Calculated properties

According to BLYP, AuSn<sub>8</sub>Sb in No. 21 (remark: doubtful: it relaxed to a cell whose proportions differ from the given one's by over 8%) has a volume of 31 Å³ per atom.